Simulation summary

Task: estimate the scalar-relativistic Hartree-Fock result for the isolated neutral C–N diatomic system (pair energy minus the sum of the isolated-atom energies, lowest state found) (remark: not checked against measurements).
Answer: energy relative to the separated atoms at R = 0.25 Å 663.7 eV, energy relative to the separated atoms at R = 0.3 Å 447.1 eV, energy relative to the separated atoms at R = 0.35 Å 317.5 eV, energy relative to the separated atoms at R = 0.4 Å 235.3 eV, energy relative to the separated atoms at R = 0.45 Å 179.0 eV and energy relative to the separated atoms at R = 0.5 Å 133.6 eV

Task: estimate the LAK on r2SCAN geometries result for the 3C polytype of SiC (F-43m) with aluminum substituting for 3.7% of the carbon at a dopant density of 1.8×10²¹ cm⁻³ (periodically repeated neutral dopants, lattice constants fixed at the undoped r2SCAN values, no SOC) (remark: not checked against measurements).
Answer: magnetic moment per dopant atom 0.98 μ_B, site-projected magnetic moment of Al 0.15 μ_B and magnetic moment on the atoms neighboring Al 0.21 μ_B

Task: estimate the DD-r2SCAN result for a Br<sub>O</sub> center in monoclinic hafnium oxide [P2<sub>1</sub>/c] (O site, CN = 3 (Hf), d<sub>avg</sub> = 2.08 Å, M = 1 μB (q = +2), 0 μB (q = +1)) (remark: it has rearranged away from the named sites; one charge is never the lowest (negative U); the host also self-traps holes; such values missed their lab check).
Answer: E<sub>abs</sub> for hole photoemission to the valence band from q = +2 (vertical) 2.54 eV

Task: estimate the LAK on r2SCAN geometries result for a Zn atom (neighbours O at 1.90, 1.91, 1.99 and 2.06 Å; nearest metal Zn at 2.87 Å; 4.37 Å from the defect) at an O vacancy (charge +1; the missing O was bonded to 1 In and 2 Zn; nearest metals Zn at 1.9 Å, In at 2.0 Å, Zn at 2.9 Å, Zn at 3.3 Å and Zn at 3.4 Å) in non-crystalline In-Zn oxide of metal composition In:Zn = 1:2 (remark: a learned potential made the glass; it may ionize in a larger cell; this form is never the stable one in HSE06).
Answer: N<sub>s</sub>↑ − N<sub>s</sub>↓ in the atom's PAW sphere 0.003 electrons, p-projected spin density integrated over the atomic PAW sphere 0.003 electrons and d component of the site-projected spin magnetisation (PAW sphere) 0.003 electrons

Task: estimate the r2SCAN meta-GGA result for an O atom (bonded to 2 In and 2 Ga; 2.83 Å from the defect) at an O vacancy holding two H (charge +2; as one H on metal and a hydroxyl; the missing O was bonded to 3 In and 1 Ga; nearest metals Ga at 1.9 Å, In at 2.3 Å, In at 2.4 Å, In at 2.6 Å and In at 3.5 Å) in low-density a-InGaZnO<sub>4</sub> (ρ = 5.53 g/cm³) (remark: not checked against measurements; a learned potential made the glass; includes a lasting rearrangement of the glass; without the cell's charged background, about 0.2 eV higher per unit of positive charge; with the core hole its sign may differ).
Answer: O 1s binding energy shift without final-state effects, relative to the O average in the defect-free film 0.63 eV and O 1s binding energy shift in the initial-state approximation, relative to the same atom without the defect 0.26 eV

Task: estimate the ωB97M-V//r2SCAN+rVV10 result for the etch reaction MnCl2(s) + 2 PMe3(g) → MnCl2(PMe3)2(g) of MnCl<sub>2</sub>(s) [R-3m] (remark: only r2SCAN+rVV10 has a lab check's verdict).
Answer: overall energy of reaction per atom etched 0.34 eV

Task: estimate the r2SCAN+rVV10//rev-vdW-DF2 result for the reaction C2H6* → C2H5* + H* on N/Ti-terminated TiN(100) (remark: not checked against measurements).
Answer: reaction energy relative to isolated adsorbed species, without coadsorbate interactions 0.80 eV

Q: What does r2SCAN meta-GGA give for diffusion of Ru-site Mo via Ru vacancies in ruthenium (path: the lowest for long-range travel)?
A: The migration barrier is 2.40 eV.

Q: What does LC-ωPBE-D3(BJ)/SMD//B3LYP-D4 give for the aqueous oxidation of the Si-H bond of Si(GeH3)(OH)2-H (a cluster model of SiGe) by HO2⁻ (3 further explicit waters, etchant at 1 mol/L, multistep oxidation) (remark: this method missed its lab check)?
A: The Gibbs free energy barrier at 25 °C (largest rise from the reactants or any preceding minimum) is 85.0 kJ/mol and the log10(k<sub>Eyring</sub>/s⁻¹) per bond at 25 °C with 1 mol/L etchant is -2.1.

Task: estimate the r2SCAN meta-GGA result for Si on Al's site next to a vacancy of Al in alpha-Al2O3 [R-3c] (in the lowest form on its migration path) (remark: not checked against measurements).
Answer: relaxation volume of the defect with charge -2, electron chemical potential at the VBM 2.1 Å³ and ΔV<sub>rel</sub> (q = -2, E<sub>F</sub> = E<sub>C</sub>) -13.8 Å³

Task: estimate the LAK on r2SCAN geometries result for an In atom (bonded to 6 O; 3.33 Å from the defect) at an O vacancy holding one H (charge -1; as H on metal; the missing O was bonded to 3 In; nearest metals In at 1.8 Å, In at 1.9 Å, In at 2.1 Å, Ga at 3.5 Å and In at 3.7 Å) in amorphous multicomponent oxide with In, Ga and Zn cations in a mole ratio of 3:1:1 (remark: such values missed their lab check, which had only other elements; a learned potential made the glass; it may ionize in a larger cell; metals trap two of the electrons, and in HSE06 such forms are almost never as stable as charge +1).
Answer: ¹¹⁵In quadrupolar coupling constant C_Q -316 MHz

Task: estimate the HSE06 ΔSCF on r2SCAN+rVV10 geometries result for a C atom (bonded to 3 H and C; one of 4 alike) of intact adsorbed Hf(OEt)4 on α-cristobalite SiO<sub>2</sub>(101) surface with 4.9 single silanol groups per nm² (θ = 0.61 nm⁻²) (remark: its lab check passed, but had no case like this; at best metastable, as a reacted form is lower).
Answer: E<sub>B</sub>(C 1s) (adsorbate-free surface E<sub>vac</sub> = 0, calibrated to one experimental line) 290.12 eV